First-principles data

1. amorphous SiO2 with 2.1 OSiMe3 and 2.1 OH per nm², O atom (in CH2O2; bonded to H and C; donating an H bond to O) of reacted HCOOH (turned into C2H5O2 (with CH3 from the slab, on Si)), surface coverage 0.69 nm⁻²: PBEsol ΔSCF on r²SCAN+rVV10 geometries (remark: its lab check passed, but had no case like this; one small patch, and a learned potential made the glass; the surface is metastable, as it has a lower form; other products may be lower) BE(O 1s) relative to E$_{vac}$ of the surface prior to adsorption (single-line experimental calibration) 537.38 eV, binding energy offset of the oxygen 1s photoemission peak from the substrate's own peak -0.16 eV